Simulation summary

Crystal & Symmetry & System & Functional & Remark & Result \\
\hline
MAX-phase V2CGe(11-20) surface & - & 4.5 Å thin film & HSEsol & doubtful: it includes the strain energy of another functional's geometry & surface energy 2.81 J/m² \\
ZrTaNb2 & No. 123 & - & HSE & - & bulk modulus 145 GPa \\
Si6Ge5Sn & No. 115 & neutral H_i, relative to the pure elements, supercell of 24 atoms & r²SCAN+rVV10 & - & formation energy 1.54 eV \\
TiTa3Co7Cu & P3m1 & neutral Co vacancy (next to 6 Co), 36-atom cell, from the pure elements & r²SCAN & doubtful & formation energy 2.22 eV \\
L21 CrCo2Ge(110) surface & - & 8.0 Å thin film & r²SCAN & doubtful & work function 4.46 eV \\
TaWC2(11-20) surface & No. 187 & 4.4 Å thin film & HSE & - & theoretical band gap 0.00 eV \\
TiMo2S5Se & No. 8 & - & r²SCAN+D3(BJ) & - & formation energy -1.09 eV per atom \\
ordered Sc0.75In0.25N & No. 59 & Sn_Sc (site 2 of 3), 1/12 substitution & GGA-PBEsol & - & substitution energy 4.75 eV \\
B2 RuSi & - & - & DFT-LDA & - & density of states within about 0.4 eV of the Fermi level 0.146 states/eV per atom \\
SnCdHg2S4 & No. 82 & - & SCAN & doubtful: it includes the strain energy of another functional's geometry & formation energy -0.28 eV per atom \\
Nb3WVC5 & No. 160 & neutral Va_C (site 5 of 5), 40 atoms per supercell & r²SCAN & - & mean outward shift of the defect site's first shell of neighbours 0.021 Å; largest shift of a host atom 0.141 Å \\
In8P6AsSb & No. 38 & neutral Vac_In (next to 1 As, 2 P and 1 Sb), relative to the pure elements, supercell of 32 atoms & r²SCAN & - & formation energy 2.86 eV \\